Calculated properties

gas-phase dissociation Hf(OMe)4(OMe2) → Hf(OMe)3(OMe2) + OCH3 | ωB97M-V//ωB97X-D3(BJ) (remark: not checked against measurements) | energy required to break the bond at T = 0 K 5.15 eV
gas-phase ligand exchange Sc(Me-amd)Cp2 + SiH2Cl2 → ScCp2Cl + SiH2ClN(C(CH3)(NCH3))(CH3), Me-amd: N,N'-dimethylacetamidinate | ωB97X-D3(BJ) | r(Sc–Cl) for the bond formed in the first product 2.37 Å | MBO of the newly formed Sc–Cl bond in product 1 1.00 | Hirshfeld atomic charge of scandium in product 1 0.44 e | r(Si–N) for the bond formed in the second product 1.79 Å | Mayer's bond order for the new silicon-nitrogen bond in the second-listed product 1.37 | Hirshfeld partial charge q(Si) in the second product 0.33 e
cubic Sc<sub>2</sub>O<sub>3</sub> (Ia-3, no. 206), nearest-neighbor N<sub>O</sub>–N<sub>O</sub> pair, energetically preferred configuration in each charge state | HSE06 (remark: the supercell may bias an open shell's anisotropy; not checked against measurements) | minimum principal component of the elastic dipole tensor, charge state +1, Fermi level at the valence band maximum (positive for expansion) -3.9 eV | P<sub>2</sub> (principal elastic dipole components ordered P<sub>1</sub> ≤ P<sub>2</sub> ≤ P<sub>3</sub>, positive = expansive), q = +1, E<sub>F</sub> = E<sub>VBM</sub> 2.8 eV | highest principal component of the elastic dipole tensor, P<sub>max</sub> (charge state +1, Fermi level at the valence band maximum, positive for expansion of the host) 11.4 eV
Cu(P(CH3)3)Cp adsorbed on Al/Cu-terminated θ-CuAl2(101) | rev-vdW-DF2 (remark: this method missed its lab check on binding energies; a bond is so stretched that an adsorbate may be little more than its pieces; some starts fell apart, so it may be short-lived) | Gibbs adsorption energy within the harmonic approximation at 200 °C and 10 Pa -0.34 eV | Gibbs adsorption energy within the harmonic approximation at 300 °C and 10 Pa -0.07 eV | Gibbs adsorption energy within the harmonic approximation at 400 °C and 10 Pa 0.21 eV
the reaction MoO2Cl2* → MoOCl2* + O* on Si-terminated Mo3Si(110) precovered with 17.7 Mo per nm², 1.35 nm² cell | RPBE//rev-vdW-DF2 (remark: an adsorbed state may be short-lived; it may split as it lands; the barrier may be far too high, as the path may not begin at the reactant's lowest pose) | activation energy (E<sub>a</sub>) relative to the adsorbed reactant state 0.64 eV
Hf in place of one Ti atom 0.6 Å below the Si/Ti-terminated C54-TiSi2(131) surface, axes a < b < c | rev-vdW-DF2 (remark: this method missed its lab check on pure metals) | reaction energy ΔE for host + Hf(s) → Hf-substituted host + Ti(s) 0.30 eV | ΔE<sub>seg</sub> (this site minus the equivalent site at 4.6 Å depth) -0.04 eV
a-In–Ga–Zn–O with cation ratio In:Ga:Zn = 1:3:6, Zn atom (bonded to 4 O; to 5 O without the defect; 3.75 Å from the defect) at interstitial H (charge -1; as a hydroxyl; nearest metals Zn at 2.6 Å, Zn at 2.7 Å, Zn at 2.9 Å, Ga at 3.0 Å and In at 3.2 Å) | LAK on r2SCAN geometries (remark: such values missed their lab check; a learned potential made the glass; it may ionize in a larger cell; metals trap two of the electrons, and in HSE06 such forms are almost never as stable as charge +1) | ⁶⁷Zn quadrupole coupling C_Q (eQV_zz/h) 16.4 MHz
regular Si-O bond near the interface of orthorhombic Hf<sub>0.5</sub>Zr<sub>0.5</sub>O<sub>2</sub>(100) on amorphous SiO<sub>2</sub>, 0.6 Å into the amorphous SiO2 from interface 1, total charge 0, reaction: among the atoms of Si-O + NH3, a step that breaks Hf-O, Hf-O and N-H and forms Hf-O and O-H | HSE06 + transition-state theory with a kT/h prefactor (remark: one path at one site in one model; a more direct path may be much lower; not checked against measurements) | lg(k<sub>f</sub>/s⁻¹), ZPE-corrected, at 125 °C -20.7 | lg(k<sub>f</sub>/s⁻¹), ZPE-corrected, at 400 °C -6.7 | log10 of the backward rate constant in s⁻¹, including ZPE correction, at 125 °C 10.0 | log10 of the backward rate constant in s⁻¹, including ZPE correction, at 400 °C 11.4
reaction Al(CH3CH(CH2)CH3)3* → Al(CH3CH(CH2)CH3)2* + CH3CH(CH2)CH3* on Al-terminated RuAl(100) precovered with 1.9 acac per nm², 1.61 nm² cell, acac: acetylacetonate | harmonic transition-state theory on rev-vdW-DF2 (remark: this method missed its lab check on clean surfaces' barriers; the barrier may be too high, as the path starts above the reactants' lowest state; only an estimate, as no saddle converged; may be too fast, as any rise to the separated fragments isn't counted) | log10 of the forward rate constant in s⁻¹ at 200 °C 1.3 | log10 of the forward rate constant in s⁻¹ at 300 °C 3.2 | log10 of the forward rate constant in s⁻¹ at 400 °C 4.6
the gas-phase silylation Ti(CH3CH(CH3)O)4 + Si2H6 → Ti(CH3CH(CH3)O)3(SiH3) + SiH3OCH(CH3)2 | PBE0-D3(BJ)//ωB97X-D3(BJ) (remark: not checked against measurements) | activation enthalpy at 298 K relative to the separated reactants on the singlet surface 86.8 kJ mol⁻¹
a Si dangling bond (backed by three Si) near the interface of HfO2 on Si(001), 0.7 Å into the Si from interface 2, the lower (001) face of Si against HfO2, total charge 0, reaction: Si• + HCl → Si-Cl + H | HISS (remark: one path at one site in one model; the bonds that change differ from those named; an end point may not be fully relaxed; not checked against measurements) | reaction energy from isolated reactants to isolated products 0.25 eV
gaseous ZrCl3(acac), name: (acetylacetonato)trichlorozirconium | G0W0@ωB97X-D3(BJ)//ωB97X-D3(BJ) (remark: not checked against measurements) | electron binding energy of occupied level 7, numbered downward from the highest with degenerate levels taken together 11.9 eV | electron binding energy of occupied level 8, numbered downward from the highest with degenerate levels taken together 12.2 eV | electron binding energy of occupied level 9, numbered downward from the highest with degenerate levels taken together 12.3 eV | electron binding energy of occupied level 10, numbered downward from the highest with degenerate levels taken together 12.7 eV | electron binding energy of occupied level 11, numbered downward from the highest with degenerate levels taken together 12.7 eV | electron binding energy of occupied level 12, numbered downward from the highest with degenerate levels taken together 13.7 eV
amorphous Ga-Zn-O with Ga:Zn = 1:1, O atom (neighbours Zn at 1.82 Å (which has 3 O), Zn at 1.86 Å (4 O), Zn at 1.97 Å (4 O); 3.28 Å from the defect) at an O vacancy (charge 0; the missing O was bonded to 2 Ga and 2 Zn; nearest metals Ga at 1.4 Å, Ga at 1.6 Å, Zn at 2.3 Å, Zn at 2.8 Å and Zn at 2.9 Å) | r2SCAN with a full core hole (remark: such values missed their lab check; a learned potential made the glass) | change in oxygen K-edge X-ray absorption onset energy from that of the same atom without the defect -0.51 eV | shift of the intensity-weighted mean energy of the O K-edge absorption vs. the same atom with the defect absent 0.14 eV
the reaction SiH2I2* → SiH2I* + I* on Si-terminated NbSi2(10-12) precovered with 7.8 CH3O per nm², 1.53 nm² cell | r2SCAN+rVV10//rev-vdW-DF2 (remark: the same calculation in rev-vdW-DF2 missed its lab check on clean surfaces' barriers; the surface itself rearranges; it may split as it lands; the saddle has no imaginary mode on a rigid slab; the layer rearranges into a higher form than its reference, and a lower one may exist) | activation energy (E<sub>a</sub>) relative to the adsorbed reactant state 2.83 eV
short-circuited Ru(0001)/Pca2_1-HfO<sub>2</sub>(111)/Ru(0001) heterostructure, 6 cation planes thick, hcp Ru strained to fit the film, abrupt single-domain model, polarization counted from cubic fluorite, with 1/2 O removed and 1/2 F added for each outermost cation at its top interface, polarized toward the top interface | PBEsol on r2SCAN+rVV10 geometries (remark: not checked against measurements) | internal electric field along the film normal (positive along the polarization) 0.7 MV/cm
amorphous Ga<sub>2</sub>O<sub>3</sub>, Ga atom (bonded to 4 O; 3.59 Å from the defect) at interstitial H (charge -1; as H on metal; nearest metals Ga at 1.7 Å, Ga at 1.8 Å, Ga at 2.6 Å, Ga at 2.9 Å and Ga at 3.2 Å) | r2SCAN (remark: not checked against measurements; a learned potential made the glass; usually not the lowest form at this charge; without the cell's charged background, about 0.2 eV higher per unit of positive charge; with the core hole its sign may differ) | Ga 1s binding energy shift in the initial-state approximation, relative to the Ga mean in the pristine film -0.24 eV | initial-state contribution to the Ga 1s binding energy shift, referenced to the same atom with no defect present 0.01 eV